First-principles data

lanthanum palladium selenide (LaPd3Se4) (Pm-3n, no. 223), ε_biax = -0.75% in the (110) plane by GGA-PBE => cell volume per atom 22.5 Å³ per atom
HfZrSe2Te2, sheet, +6% uniaxial strain along a shortest lattice vector by GGA-PBE => lateral strain ε_lat (in-plane) -1.176 %
Ga4PN3 (P-43m) by r²SCAN => lowest zone-centre optic mode frequency (negative when imaginary) 166.1 cm-1
PtZrS2Te2 (Cm, no. 8) by PET-MAD-S 1.6 (machine-learned potential) => cell volume per atom 25.6 Å³ per atom
tin magnesium oxide (Sn5MgO6) (P4mm, no. 99), ε_biax = +0.8% in the (001) plane by DFT-LDA => cell volume per atom 16.9 Å³ per atom
strontium silicide (Sr2Si) (Fm-3m, no. 225), keeping the Ca2Si lattice by r2SCAN+D3(BJ) => ν_H 0.359, longitudinal sound velocity v_l (polycrystalline) 4.830 km s⁻¹, transverse wave speed c_T in a polycrystalline solid 2.267 km s⁻¹, θ_D^el 244.1 K
ordered NaMnP0.25As0.75 (Pmm2, no. 25) by r2SCAN+rVV10 => magnetic moment per atom 0.80 μB per atom
Sn4Ge2SeTe5 (P3m1, no. 156), ε_biax = +3% in the (0001) plane by GGA-PBE => calculated electronic band gap 0.34 eV
intermetallic Ru2PtNi (P4/mmm, no. 123), +2.4% strain along the [100] axis, no transverse cell relaxation by GGA-PBEsol => average nearest-neighbor distance 2.652 Å, distance from platinum to the closest atom in its first coordination shell 2.652 Å, longest center-to-vertex distance in the Pt coordination polyhedron 2.691 Å
Mo4S3Te5 (Cm), -3.6% uniaxial strain along [010] by r2SCAN+rVV10 => hole eff. mass (directional harmonic avg.) 1.103 mₑ, strain-induced change in total energy 15.00 meV/atom, uniaxial stress (+ tensile, − compressive) -6.087 GPa
PtMoSe2Te2, two-dimensional structure by DFT-LDA (remark: doubtful: this method may have relaxed the cell to another structure than the given one) => VBM depth below vacuum 5.19 eV
Ir4NiSi10 (I4/m) by GGA-PBE => cell volume per atom 15.1 Å³ per atom
ordered Sn0.5Ge0.5Se0.5Te0.5 (Pm, no. 6), +5.4% shear deformation between [100] and [010] by DFT-LDA (remark: doubtful: the gap is so narrow that the bands may be inverted) => hole eff. mass (directional harmonic avg.) 0.259 mₑ
ordered Ge0.125Si0.875 (Pm, no. 6) by r²SCAN => calculated electronic band gap 0.52 eV
tin sulfide (SnS2) (Fd-3m, no. 227) by HSE06@PBE => calculated electronic band gap 1.94 eV [measured: SnS2 (CdI2 type, berndtite, P-3m1): band gap 2.2 eV]
ordered NaBr0.75Cl0.25 (Pm-3m, no. 221), under 1 GPa pressure by GW (G₀W₀@PBEsol) => calculated electronic band gap 7.06 eV
ordered Si0.5Ge0.5 (P63/mmc, no. 194) by optB88-vdW => cell volume per atom 19.3 Å³ per atom
potassium yttrium sulfide (KYS2) (R-3m, no. 166), keeping the KBiS2 lattice by GGA-PBE => static dielectric constant 14.3
tin vanadium sulfide (SnVS4), two-dimensional structure by DFT-LDA => magnetic moment per atom 0.11 μB per atom
ordered Cd0.5Zn0.5S0.75Se0.25 (P3m1, no. 156) by GGA-PBEsol => G_H 22.07 GPa, E_Hill 59.39 GPa, single-crystal elastic constant C11 90.46 GPa, single-crystal elastic constant C12 49.13 GPa, single-crystal elastic constant C13 44.28 GPa
intermetallic Ni3Al (Fm-3m, no. 225), under 3 GPa pressure by EAM (force field) => lowest zone-centre optic mode frequency (negative when imaginary) 232.8 cm-1
CaF2-type CoSi2, ε_biax = -1.5% in the (001) plane by AM05 => lowest zone-centre optic mode frequency (negative when imaginary) 343.1 cm-1
niobium tungsten selenide (NbWSe4) (P-6m2, no. 187), -1.5% [1-100] uniaxial strain by r2SCAN+rVV10 => length of lattice vector a 3.346 Å, cell length c 13.02 Å, crystallographic density D_x 7.718 g/cm^3, average nearest-neighbor distance 2.553 Å, distance from selenium to the closest atom in its first coordination shell 2.534 Å, longest center-to-vertex distance in the Se coordination polyhedron 2.582 Å
tetragonal CoLa2O4 (I4/mmm, no. 139) by GGA-PBE => heat of formation -2.64 eV atom⁻¹